First-principles data

We ran HSE06 on r2SCAN geometries on an O atom (bonded to 1 In and 2 Zn; 3.76 Å from the defect) at an O vacancy (charge +2; the missing O was bonded to 1 In, 1 Ga and 1 Zn; nearest metals In at 2.6 Å, Zn at 2.9 Å and Zn at 3.4 Å) in underdense amorphous InGaZnO4 of density 5.24 g/cm³ (remark: such values missed their lab check; a learned potential made the glass; includes a lasting rearrangement of the glass) and found that its C_Q(¹⁷O) is 5.61 MHz.